First-principles data

The N$_\text{O}$ defect in orthorhombic silica (SiO$_2$) [Ibam, No. 72] was studied in r2SCAN, against HSE06's band edges, where its defect's donor level, below the conduction-band bottom equals 6.44 eV, its depth of N's deepest level equals 3.64 eV and its defect's acceptor level, above the valence-band top equals 3.64 eV.
Within r2SCAN, against HSE06's band edges, the Mn$_\text{In}$ defect in tetragonal ordered In$_{0.5}$Al$_{0.5}$P [P$\bar{4}$m2, No. 115] is found to have a defect's donor level, below the conduction-band bottom of 2.08 eV, a defect's acceptor level, above the valence-band top of 0.69 eV and a defect's deepest level, from the nearer band edge of 0.69 eV.
Within r2SCAN, against HSE06's band edges, the Mg$_\text{Bi}$ defect in rhombohedral Bi$_3$ScS$_6$ [R$\bar{3}$, No. 148] is found to have a defect's donor level, below the conduction-band bottom of 1.62 eV, a defect's acceptor level, above the valence-band top of 0.82 eV and a defect's deepest level, from the nearer band edge of 0.82 eV.
Within r2SCAN, against HSE06's band edges, the Ta$_\text{Mo}$ defect in rhombohedral Ba$_3$Mo$_2$O$_9$ [R$\bar{3}$c, No. 167] is found to have a defect's donor level, below the conduction-band bottom of 3.22 eV, a defect's acceptor level, above the valence-band top of 0.99 eV and a defect's deepest level, from the nearer band edge of 0.99 eV.
Within r2SCAN, against HSE06's band edges, the Cr$_\text{Ge}$ defect in tetragonal ZnBeGe$_2$N$_4$ [I$\bar{4}$, No. 82] is found to have a defect's donor level, below the conduction-band bottom of 2.32 eV, a defect's deepest level, from the nearer band edge of 1.51 eV and a defect's acceptor level, above the valence-band top of 3.23 eV.
Interstitial Na in Sr3Ga3SbSi2O14 [P321] was studied in r2SCAN, against HSE06's band edges, where its defect's donor level, below the conduction-band bottom equals 0.80 eV, its defect's acceptor level, above the valence-band top equals 4.85 eV and its defect's deepest level, from the nearer band edge equals 0.80 eV.
Within r2SCAN, against HSE06's band edges, interstitial S in InGa3O6 [P-1] is found to have a defect's donor level, below the conduction-band bottom of 1.66 eV, a defect's acceptor level, above the valence-band top of 3.69 eV and a defect's deepest level, from the nearer band edge of 1.66 eV.
The Rh$_\text{Si}$ defect in rhombohedral NiSi$_{64}$ [R$\bar{3}$m, No. 166] was studied in r2SCAN, against HSE06's band edges, where its defect's donor level, below the conduction-band bottom equals 0.61 eV, its defect's acceptor level, above the valence-band top equals 0.66 eV, its defect's deepest level, from the nearer band edge equals 0.29 eV, its peak of the defect's emission equals 0.44 eV and its defect's classical barrier to capture equals 0.27 eV.
The Mn$_\text{Ge}$ defect in tetragonal Mg$_2$SnGeP$_4$ [I$\bar{4}$, No. 82] was studied in r2SCAN, against HSE06's band edges, where its defect's donor level, below the conduction-band bottom equals 1.75 eV, its defect's acceptor level, above the valence-band top equals 0.87 eV and its defect's deepest level, from the nearer band edge equals 0.87 eV.
Within a hydrogen-like model (on r2SCAN's band mass), the Si$_\text{Ga}$ defect in cubic yttrium gallium garnet (Y$_3$Ga$_5$O$_{12}$) [Ia$\bar{3}$d, No. 230] (remark: a hydrogen-like estimate) is found to have a defect's donor level, below the conduction-band bottom of 0.03 eV and a defect's deepest level, from the nearer band edge of 0.03 eV.
The As$_\text{S}$ defect in monoclinic AgGaTeS [Cc, No. 9] was studied in r2SCAN+rVV10, against HSE06's band edges, where its defect's donor level, below the conduction-band bottom equals 1.53 eV, its defect's acceptor level, above the valence-band top equals 0.60 eV, its defect's deepest level, from the nearer band edge equals 0.60 eV, its peak of the defect's emission equals 0.89 eV and its defect's classical barrier to capture equals 1.49 eV.
The Ga$_\text{i}$ defect in kyanite (Al$_2$SiO$_5$) was studied in r2SCAN, against HSE06's band edges, where its defect's donor level, below the conduction-band bottom equals 1.63 eV, its defect's acceptor level, above the valence-band top equals 6.07 eV and its defect's deepest level, from the nearer band edge equals 3.06 eV.
Within r2SCAN, against HSE06's band edges, the S$_\text{i}$ defect in orthorhombic Mg$_2$AsN$_3$ [Cmc2$_1$, No. 36] is found to have a defect's donor level, below the conduction-band bottom of 2.85 eV, a defect's acceptor level, above the valence-band top of 3.90 eV and a defect's deepest level, from the nearer band edge of 1.25 eV.
Within r2SCAN, against HSE06's band edges, the Pt$_\text{Si}$ defect in 4H-silicon carbide is found to have a defect's donor level, below the conduction-band bottom of 1.80 eV, a defect's acceptor level, above the valence-band top of 1.86 eV and a defect's deepest level, from the nearer band edge of 1.34 eV.
Within a hydrogen-like model (on r2SCAN+rVV10's band mass), the Ag$_\text{i}$ defect in monoclinic Cu$_2$ZnGeTe$_3$S [Cm, No. 8] (remark: a hydrogen-like estimate) is found to have a defect's donor level, below the conduction-band bottom of 0.02 eV and a defect's deepest level, from the nearer band edge of 0.02 eV.
The Mg$_\text{i}$ defect in cubic ordered In$_{0.75}$Ga$_{0.25}$Sb [P$\bar{4}$3m, No. 215] was studied in a hydrogen-like model (on r2SCAN+rVV10's band mass) (remark: a hydrogen-like estimate), where its defect's donor level, below the conduction-band bottom equals 0.00 eV and its defect's deepest level, from the nearer band edge equals 0.01 eV.